Computed values

Compound & Space group & Method & Result \\
\hline
La₂TiN₃ & C2/c, monoclinic & r2SCAN meta-GGA & ⟨q_Bader⟩(La) 1.72 e; ⟨q_Bader⟩(Ti) 1.82 e; ⟨q_Bader⟩(N) -1.75 e \\
Rb₂In₂As₂O₇ & P-3m1, trigonal & r2SCAN meta-GGA & ΔE(VB1–VB2) 0.00 eV \\
MgMoB₄ & Immm, orthorhombic & r2SCAN meta-GGA & second-order elastic constant C11 590 GPa; second-order elastic constant C12 67.4 GPa; second-order elastic constant C13 112 GPa; second-order elastic constant C22 614 GPa; second-order elastic constant C23 99.5 GPa; second-order elastic constant C33 400 GPa \\
FeIr₄CuGa₂ & P4/mmm, tetragonal & r2SCAN meta-GGA & mean Fe Bader volume 9.0 Å^3; mean Ir Bader volume 17.4 Å^3; mean Cu Bader volume 9.6 Å^3; mean Ga Bader volume 9.7 Å^3 \\
CaRuAl4Si2 & P4/mmm & r2SCAN meta-GGA & second-order elastic constant C11 168 GPa; second-order elastic constant C12 49.0 GPa; second-order elastic constant C13 70.6 GPa; second-order elastic constant C33 161 GPa; second-order elastic constant C44 62.5 GPa; second-order elastic constant C66 58.6 GPa \\
CsTlCuCl₄ & P2₁/m, monoclinic & r2SCAN+rVV10 & energy above hull (E_hull) 35 meV atom⁻¹; cohesive energy per atom 3.16 eV atom⁻¹; density ρ 4.44 g/cm^3; E_form (SOC) -1.343 eV atom⁻¹ \\
BaCdGe & P6₃/mmc, hexagonal & r2SCAN meta-GGA & Ba 5p orbital occupancy per atom 6.0; barium 5p band centre (filled states only, Fermi level at zero) -14.04 eV; Cd 4d orbital occupancy per atom 10; cadmium 4d band centre (filled states only, Fermi level at zero) -9.36 eV; Ge 4s orbital occupancy per atom 1.7; germanium 4s band centre (filled states only, Fermi level at zero) -8.11 eV \\
TaNb₁₄Ir & Cmmm, orthorhombic & r2SCAN meta-GGA & shortest Nb–Ir distance 2.80 Å; shortest Ta–Nb distance 2.81 Å; closest Nb–Nb contact distance 2.82 Å \\